Calculated properties

Task: estimate the r2SCAN+rVV10 result for MnSbSe3 (Pnma).
Answer: net moment 0.80 μB/atom

Q: What does r²SCAN give for lead bromapatite (Pb5(PO4)3Br)?
A: The energy of formation is -2.01 eV/atom.

Q: What does r²SCAN give for Co4Ni4Pt (I4/mmm)?
A: The shear modulus is 102 GPa, the Young's modulus is 265 GPa, the Poisson ratio is 0.30, the density is 11 g/cm³, the hydrostatic bulk modulus is 226 GPa and the universal anisotropy index is 1.1.

Task: estimate the r2SCAN+rVV10 result for C15H17NO2S (P21).
Answer: energy of formation -0.15 eV/atom

Task: estimate the r²SCAN result for BaCrCoP2 (I-4m2).
Answer: electrons per atom (filled shells, P 3p) 4.2 and band centre from the Fermi level (filled shells, P 3p) -3.58 eV

Q: What does r2SCAN+rVV10 give for Sb2Te2O7 (C2/m)?
A: The theoretical least direct gap with spin-orbit coupling is 2.72 eV.

Task: estimate the r2SCAN+rVV10 result for Ba3GeS5 (Pnma).
Answer: mean Bader basin volume (Ba) 26.5 Å³, mean Bader basin volume (Ge) 11.7 Å³ and mean Bader basin volume (S) 31.1 Å³

Task: estimate the r²SCAN result for La2Rh3SnGe4 (P-4m2).
Answer: energy of formation -0.79 eV/atom

Q: What does HSE06 give for C9H16DyNaO9 (P-1) (remark: 4f levels left out)?
A: The theoretical least direct gap is 6.54 eV.

Q: What does r2SCAN+rVV10 shifted to the HSE06 gap give for Tm2H2BrCl3 (P3m1) (remark: 4f levels left out)?
A: The onset of direct absorption at 1 per μm is 5.32 eV, the theoretical onset above band gap is 0.14 eV, the onset of direct absorption at 10 per μm is 5.43 eV, the direct absorption at 589 nm is 0.00 per μm and the efficiency of an ideal solar cell 0.5 μm thick by direct absorption is 0.0 %.

Task: estimate the r²SCAN result for Ca7Pd2Au2 (Imm2).
Answer: energy of formation -0.62 eV/atom

Task: estimate the r²SCAN result for CoNi2 (P-3m1).
Answer: elastic constant (C11) 417 GPa, elastic constant (C12) 152 GPa, elastic constant (C13) 108 GPa, elastic constant (C33) 414 GPa, elastic constant (C44) 78.2 GPa and elastic constant (C14) -40.3 GPa

Task: estimate the r²SCAN result for MgHf (P4/nmm).
Answer: electrons per atom (filled shells, Hf 5d) 3.2 and band centre from the Fermi level (filled shells, Hf 5d) -1.71 eV

Task: estimate the r²SCAN result for KNbO3 (Amm2).
Answer: density 4.59 g/cm³
In experiments on it, the density is 4.62 g/cm³ (distorted perovskite).

Task: estimate the r2SCAN+rVV10 result for Cs4Ho3ErSe8 (R-3m).
Answer: hole mass (in the ab plane) 0.51 m_e and hole mass (along c) 3.9 m_e

Task: estimate the r²SCAN result for Ba2InGe (P21/m).
Answer: mean Bader basin volume (Ba) 33.1 Å³, mean Bader basin volume (In) 42.3 Å³ and mean Bader basin volume (Ge) 41.3 Å³